1. Tl3FeCl5 in #97: r²SCAN+U+rVV10 ρ 5.69 g/cm^3, signed distance to the hull of all other phases (positive above) 27 meV atom⁻¹
2. double perovskite Sr2ScNbO6 in #14: r2SCAN meta-GGA ρ 5.19 g/cm^3, signed distance to the hull of all other phases (positive above) -64 meV atom⁻¹, atomisation energy per atom 6.53 eV per atom
3. LaBiCu2S4 in #7: GGA-PBE ρ 6.05 g/cm^3, signed distance to the hull of all other phases (positive above) 36 meV atom⁻¹, atomisation energy per atom 4.10 eV per atom
4. kyawthuite (BiSbO4) in C2/c: r2SCAN meta-GGA ρ 8.32 g/cm^3, signed distance to the hull of all other phases (positive above) -73 meV atom⁻¹, atomisation energy per atom 4.21 eV per atom
5. CaMnSi2O6 in C2/c: r²SCAN+U+rVV10 ρ 3.59 g/cm^3, signed distance to the hull of all other phases (positive above) -14 meV atom⁻¹; vs experiment: density = 3.52 g/cm³ (johannsenite)
6. CuFeF6 in R32: GGA-PBE ρ 3.63 g/cm^3, signed distance to the hull of all other phases (positive above) -15 meV atom⁻¹, atomisation energy per atom 3.72 eV per atom
7. CsFeO2 in Ima2: r²SCAN+rVV10 ρ 5.08 g/cm^3, atomisation energy per atom 4.69 eV per atom
8. ErPdTl in #189: GGA-PBE ρ 11.92 g/cm^3, signed distance to the hull of all other phases (positive above) 25 meV atom⁻¹, total DOS at the Fermi energy 0.82 per eV per atom